Simulation summary

[PET-OMat-S (machine-learned potential)] Fe2CoNiB4 (space group Amm2): bulk modulus = 271 GPa
[r2SCAN meta-GGA] Hg3S2Se (space group R3m): bulk modulus = 55 GPa
[r2SCAN meta-GGA] Hg2SiTe4 (space group I-42m): bulk modulus = 26 GPa
[SevenNet-0 (machine-learned potential)] Mg3Zn3Se5Te (space group P3m1): bulk modulus = 47 GPa
[SevenNet-l3i5 (machine-learned potential)] ZnCdSe4 (space group P21/c): bulk modulus = 53 GPa
[GFN1-xTB (tight binding)] Ga5P2As2Sb (space group R3m): bulk modulus = 61 GPa
[DFT (PBEsol)] NaHoO2 (space group R-3m): bulk modulus = 87 GPa
[PET-MAD-S 1.6 (machine-learned potential)] YNaGe2S4 (space group P2/m): bulk modulus = 63 GPa
[DFT (PBEsol)] Li2BaSiO4 (space group I-42m): bulk modulus = 92 GPa
[MACE-MPA-0 (machine-learned potential)] Ga3Al5Sb7As (space group R3m): bulk modulus = 53 GPa
[PET-MAD-S 1.6+D3(BJ) (machine-learned potential)] Ga7NP6 (space group I-4m2): bulk modulus = 93 GPa
[PET-OMat-S (machine-learned potential)] AuAg2Sn4 (space group C2/m): bulk modulus = 56 GPa
[DFT (PBEsol)] delta-Ni2Al3: bulk modulus = 143 GPa
[DFT (PBEsol)] Ga6As5Sb (space group P3m1), lattice fixed to that of Al6As5Sb: bulk modulus = 63 GPa
[HSE06 hybrid DFT] TiIr3Ga2 (space group P4/mmm), at 5 GPa: bulk modulus = 278 GPa
[PET-OMat-S (machine-learned potential)] La2PtPd (space group Pmc21): bulk modulus = 76 GPa